DFT results

At the DFT-PBEsol level, a neutral Si vacancy (V$_{Si}$) in iridium palladium silicide Ir$_{2}$PdSi$_{2}$ (space group P4/mbm) (40-atom supercell, elemental reference states) shows an energy of formation of 2.51 eV.
According to DFT-r2SCAN, a neutral Se vacancy (V$_{Se}$) (site 1 of 3) in Cd$_{3}$ZnSe$_{3}$Te (space group Pm) (32-atom supercell, elemental reference states) has an energy of formation of 3.14 eV.
At the PET-MAD-S 1.6+D3(BJ) (machine-learned potential) level, ScPoBr (space group Pmmn) shows a ΔH$_{f}$ of -1.54 eV/atom.
According to r²SCAN+D3(BJ)-ATM, a neutral Ti-on-W antisite defect (Ti$_{W}$) in intermetallic Ti$_{3}$WAl$_{2}$ (space group P4/mmm) (24-atom supercell, elemental reference states) has an energy of formation of 0.32 eV.
According to DFT-r2SCAN, Cd substituting for In in InGaAlN3 (space group Cc) (1 in 6) has an energy of substitution of 2.50 eV.
At the DFT-r2SCAN level, the platinum palladium nickel silicide PtPdNi$_{2}$Si$_{4}$ (space group Pm) shows a mean atomic volume of 13.5 A^3/atom.
At the GW (G0W0 from r²SCAN) level, BaMgLaRuO$_{6}$ (space group I$\bar{4}$) (remark: not the ground state) shows a calculated widest gap in the density of states around E$_{F}$ of 2.069 eV and a calculated HOMO-LUMO gap of 2.069 eV.
According to HISS, a neutral Sc vacancy (V$_{Sc}$) (site 2 of 3) in scandium indium nitride Sc$_{5}$InN$_{6}$ (space group Pmmm) (48-atom supercell) (remark: doubtful: the moment doesn't fit the electron count, so bands are partly filled on this k-mesh) has a calculated widest gap in the density of states around E$_{F}$ of 0.923 eV, a calculated HOMO-LUMO gap of 0.000 eV, a total spin magnetic moment of the cell of 1.5 Bohr magnetons and a highest spin moment of any atom of 0.577 Bohr magnetons.